Calculated properties

Bi1 S1 Sb1 Te2, two-dimensional (2D) nanosheet, 180°-twisted bilayer, Te-on-S stacking by PBE+D3(BJ) => adhesion energy between the two layers 0.409 J/m^2
gallium(II) sulfide (GaS), two-dimensional (2D) nanosheet, bilayer, 0° twist, S at the hollow site by PET-MAD-S 1.6+D3(BJ) (machine-learned potential) => adhesion energy between the two layers 0.298 J/m^2
molybdenum diselenide (MoSe2), two-dimensional (2D) nanosheet, parallel bilayer, Se-on-Se stacking by PBE+D2 => adhesion energy between the two layers 0.223 J/m^2
BiSbSe2Te, sheet, two layers, parallel, Se over Se by rVV10 => adhesion energy between the two layers 0.238 J/m^2
S1 Se1 Sn1, two-dimensional (2D) nanosheet, 180°-twisted bilayer, S-on-S stacking by PBE+D3(BJ) => adhesion energy between the two layers 0.317 J/m^2
Ge1 Sb1 Sc1 Se4, two-dimensional (2D) nanosheet, 180°-twisted bilayer, Se-on-Sb stacking by PBE+D3(BJ) => adhesion energy between the two layers 0.373 J/m^2
WS2, sheet, two layers, parallel, S over a hollow by DFT (LDA) => adhesion energy between the two layers 0.194 J/m^2
Zn2AsBr, sheet, two layers, parallel, Br over As by PBE+D3(BJ) => adhesion energy between the two layers 0.195 J/m^2
cadmium bromide (CdBr2), two-dimensional (2D) nanosheet, bilayer, 0° twist, Br atop Cd by DFT (LDA) => adhesion energy between the two layers 0.116 J/m^2
Sb1 Sc1 Te3, two-dimensional (2D) nanosheet, 180°-twisted bilayer, Te-on-Sb stacking by r2SCAN+D3(BJ) => adhesion energy between the two layers 0.310 J/m^2
gallium selenide (GaSe), two-dimensional (2D) nanosheet, 180°-twisted bilayer, Se-on-Ga stacking by MACE-MPA-0+D3(BJ) (machine-learned potential) => adhesion energy between the two layers 0.317 J/m^2
platinum disulfide (PtS2), two-dimensional (2D) nanosheet, 180°-twisted bilayer, S-on-S stacking by PBE+D3(BJ) => adhesion energy between the two layers 0.261 J/m^2
S1 Se1 W1, two-dimensional (2D) nanosheet, bilayer, 0° twist, Se at the hollow site by PET-OMat-S+D3(BJ) (machine-learned potential) => adhesion energy between the two layers 0.535 J/m^2
Mo1 S1 Se1, two-dimensional (2D) nanosheet, bilayer, 0° twist, Se atop S by PET-OMAD-S+D3(BJ) (machine-learned potential) => adhesion energy between the two layers 0.599 J/m^2
molybdenum ditelluride (MoTe2), two-dimensional (2D) nanosheet, 180°-twisted bilayer with Te in the hollow position by rev-vdW-DF2 (remark: doubtful) => adhesion energy between the two layers 0.312 J/m^2
PbHgTe2, sheet, two layers, parallel, Te over Hg by MACE-MPA-0+D3(BJ) (machine-learned potential) => adhesion energy between the two layers 0.335 J/m^2
Sb2 Se1 Te2, two-dimensional (2D) nanosheet, 180°-twisted bilayer, Te-on-Se stacking by PBE+D3(BJ) => adhesion energy between the two layers 0.236 J/m^2
Ga2SeS, sheet, two layers, turned 180°, S over a hollow by PBE+D3(BJ) => adhesion energy between the two layers 0.291 J/m^2
hafnium diselenide (HfSe2), two-dimensional (2D) nanosheet, bilayer, parallel stacking, Se above subsurface Se by SevenNet-l3i5+D3(BJ) (machine-learned potential) => adhesion energy between the two layers 0.399 J/m^2
titanium disulfide (TiS2), two-dimensional (2D) nanosheet, bilayer, 0° twist, S atop Ti by vdW-DF2 => adhesion energy between the two layers 0.318 J/m^2
Ga1 In1 S2, two-dimensional (2D) nanosheet, 180°-twisted bilayer with S in the hollow position by PET-OMat-S+D3(BJ) (machine-learned potential) => adhesion energy between the two layers 0.281 J/m^2
copper(I) iodide (CuI), two-dimensional (2D) nanosheet, bilayer, 0° twist, I atop Cu by PBE+D3(BJ) => adhesion energy between the two layers 0.320 J/m^2
Ga1 In1 Te2, two-dimensional (2D) nanosheet, 180°-twisted bilayer, Te-on-Te stacking by SevenNet-l3i5+D3(BJ) (machine-learned potential) => adhesion energy between the two layers 0.175 J/m^2
indium monotelluride (InTe), two-dimensional (2D) nanosheet, 180°-twisted bilayer, Te-on-Te stacking by PET-OMat-S+D3(BJ) (machine-learned potential) => adhesion energy between the two layers 0.177 J/m^2